Calculated properties

Calculations on Gd-155 Moessbauer spectrometry of Cr₂YGdO₈ (I4̄m2, tetragonal) with r²SCAN yield an isomer shift against a source in SmPd3 (Gd) of 0.57 mm/s, a quadrupole coupling (Gd) of 1.44 mm/s, a field gradient Vzz (Gd) of 3.27 ×10²¹ V/m² and a field gradient's asymmetry (Gd) of 0.00.
Calculations on Gd-155 Moessbauer spectrometry of UGdLiF₈ (I4̄, tetragonal) with r²SCAN yield an isomer shift against a source in SmPd3 (Gd) of 0.61 mm/s, a quadrupole coupling (Gd) of -0.77 mm/s, a field gradient Vzz (Gd) of -1.76 ×10²¹ V/m² and a field gradient's asymmetry (Gd) of 0.14.
With r²SCAN, we obtain for Gd-155 Moessbauer spectrometry of huntite-type GdFe₃B₄O₁₂ an isomer shift against a source in SmPd3 (Gd) of 0.57 mm/s, a quadrupole coupling (Gd) of -4.11 mm/s, a field gradient Vzz (Gd) of -9.34 ×10²¹ V/m² and a field gradient's asymmetry (Gd) of 0.00.
Calculations on Gd-155 Moessbauer spectrometry of cubic Laves phase Rh₂Gd with r²SCAN yield an isomer shift against a source in SmPd3 (Gd) of 0.23 mm/s and a quadrupole coupling (Gd) of 0.00 mm/s.
Calculations on Gd-155 Moessbauer spectrometry of Fe₂GdRaO₅ (P4/mmm, tetragonal) with r²SCAN yield an isomer shift against a source in SmPd3 (Gd) of 0.59 mm/s, a quadrupole coupling (Gd) of 0.99 mm/s, a field gradient Vzz (Gd) of 2.24 ×10²¹ V/m² and a field gradient's asymmetry (Gd) of 0.22.
With r²SCAN, we obtain for Gd-155 Moessbauer spectrometry of Ga₁₂PdGd₄ (Im3̄m, cubic) an isomer shift against a source in SmPd3 (Gd) of 0.58 mm/s, a quadrupole coupling (Gd) of 3.49 mm/s, a field gradient Vzz (Gd) of 7.92 ×10²¹ V/m² and a field gradient's asymmetry (Gd) of 0.00.
Calculations on Gd-155 Moessbauer spectrometry of GdLa₁₅O₂₄ (C2, monoclinic) with r²SCAN yield an isomer shift against a source in SmPd3 (Gd) of 0.53 mm/s, a quadrupole coupling (Gd) of -4.68 mm/s, a field gradient Vzz (Gd) of -10.6 ×10²¹ V/m² and a field gradient's asymmetry (Gd) of 0.14.
Calculations on the 155Gd Mössbauer spectrum of NaGdAs2O7 (C2) with r²SCAN yield an isomer shift against a source in SmPd3 (Gd) of 0.52 mm/s, a quadrupole coupling (Gd) of 2.68 mm/s, a field gradient Vzz (Gd) of 6.09 ×10²¹ V/m² and a field gradient's asymmetry (Gd) of 0.27.
Calculations on the 155Gd Mössbauer spectrum of GdMgAu (P-62m) with r²SCAN yield an isomer shift against a source in SmPd3 (Gd) of 0.28 mm/s.
With r2SCAN+rVV10, we obtain for Gd-155 Moessbauer spectrometry of UGdTe₆ (Amm2, orthorhombic) an isomer shift against a source in SmPd3 (Gd) of 0.66 mm/s.
With r²SCAN, we obtain for Gd-155 Moessbauer spectrometry of TiGdNaO₄ (Pbcm, orthorhombic) an isomer shift against a source in SmPd3 (Gd) of 0.57 mm/s, a quadrupole coupling (Gd) of -7.95 mm/s, a field gradient Vzz (Gd) of -18.1 ×10²¹ V/m² and a field gradient's asymmetry (Gd) of 0.65.
With r²SCAN, we obtain for Gd-155 Moessbauer spectrometry of Ag₂GdO₄ (C2/c, monoclinic) an isomer shift against a source in SmPd3 (Gd) of 0.54 mm/s, a quadrupole coupling (Gd) of 1.04 mm/s, a field gradient Vzz (Gd) of 2.37 ×10²¹ V/m² and a field gradient's asymmetry (Gd) of 0.05.
Calculations on Gd-155 Moessbauer spectrometry of RuGd₂NaO₆ (P2₁/c, monoclinic) with r²SCAN yield an isomer shift against a source in SmPd3 (Gd) of 0.55 mm/s, a quadrupole coupling (Gd) of -7.97 mm/s, a field gradient Vzz (Gd) of -18.1 ×10²¹ V/m² and a field gradient's asymmetry (Gd) of 0.77.
With r²SCAN, we obtain for Gd-155 Moessbauer spectrometry of ReGdH₉ (P6₃/mmc, hexagonal) an isomer shift against a source in SmPd3 (Gd) of 0.89 mm/s, a quadrupole coupling (Gd) of -7.08 mm/s, a field gradient Vzz (Gd) of -16.1 ×10²¹ V/m² and a field gradient's asymmetry (Gd) of 0.08.
With r²SCAN, we obtain for the 155Gd Mössbauer spectrum of RbK2Gd(AsO4)2 (P-3m1) an isomer shift against a source in SmPd3 (Gd) of 0.55 mm/s, a quadrupole coupling (Gd) of 0.81 mm/s, a field gradient Vzz (Gd) of 1.84 ×10²¹ V/m² and a field gradient's asymmetry (Gd) of 0.00.
Calculations on Gd-155 Moessbauer spectrometry of InGd₂Ge₂ (P4/mbm, tetragonal) with r²SCAN yield an isomer shift against a source in SmPd3 (Gd) of 0.56 mm/s, a quadrupole coupling (Gd) of 4.42 mm/s, a field gradient Vzz (Gd) of 10.0 ×10²¹ V/m² and a field gradient's asymmetry (Gd) of 0.46.
With r²SCAN, we obtain for Gd-155 Moessbauer spectrometry of Cu₂Gd (Imma, orthorhombic) an isomer shift against a source in SmPd3 (Gd) of 0.17 mm/s, a quadrupole coupling (Gd) of -1.21 mm/s, a field gradient Vzz (Gd) of -2.75 ×10²¹ V/m² and a field gradient's asymmetry (Gd) of 0.46.
Calculations on Gd-155 Moessbauer spectrometry of GdK₃As₂S₈ (C2/c, monoclinic) with r2SCAN+rVV10 yield an isomer shift against a source in SmPd3 (Gd) of 0.59 mm/s, a quadrupole coupling (Gd) of -4.74 mm/s, a field gradient Vzz (Gd) of -10.8 ×10²¹ V/m² and a field gradient's asymmetry (Gd) of 0.37.
With r²SCAN, we obtain for Gd-155 Moessbauer spectrometry of Bi₂GdO₄At (P4/mmm, tetragonal) an isomer shift against a source in SmPd3 (Gd) of 0.54 mm/s, a quadrupole coupling (Gd) of -1.92 mm/s, a field gradient Vzz (Gd) of -4.36 ×10²¹ V/m² and a field gradient's asymmetry (Gd) of 0.00.
With r²SCAN, we obtain for the 155Gd Mössbauer spectrum of GdNiGe2 (Cmcm) an isomer shift against a source in SmPd3 (Gd) of 0.64 mm/s, a quadrupole coupling (Gd) of 2.27 mm/s, a field gradient Vzz (Gd) of 5.17 ×10²¹ V/m² and a field gradient's asymmetry (Gd) of 0.43.
Calculations on Gd-155 Moessbauer spectrometry of AlPtGd (Pnma, orthorhombic) with r²SCAN yield an isomer shift against a source in SmPd3 (Gd) of 0.26 mm/s, a quadrupole coupling (Gd) of 4.93 mm/s, a field gradient Vzz (Gd) of 11.2 ×10²¹ V/m² and a field gradient's asymmetry (Gd) of 0.07.
Calculations on Gd-155 Moessbauer spectrometry of GdLi₂IO₆ (R3̄, rhombohedral) with r²SCAN yield an isomer shift against a source in SmPd3 (Gd) of 0.55 mm/s, a quadrupole coupling (Gd) of -8.26 mm/s, a field gradient Vzz (Gd) of -18.8 ×10²¹ V/m² and a field gradient's asymmetry (Gd) of 0.00.
With r²SCAN, we obtain for Gd-155 Moessbauer spectrometry of Ru₂GdSiC (Cmcm, orthorhombic) an isomer shift against a source in SmPd3 (Gd) of 0.55 mm/s, a quadrupole coupling (Gd) of -1.25 mm/s, a field gradient Vzz (Gd) of -2.85 ×10²¹ V/m² and a field gradient's asymmetry (Gd) of 0.22.
With r²SCAN, we obtain for Gd-155 Moessbauer spectrometry of GaMnGd₃S₇ (P6₃, hexagonal) an isomer shift against a source in SmPd3 (Gd) of 0.58 mm/s, a quadrupole coupling (Gd) of -4.80 mm/s, a field gradient Vzz (Gd) of -10.9 ×10²¹ V/m² and a field gradient's asymmetry (Gd) of 0.35.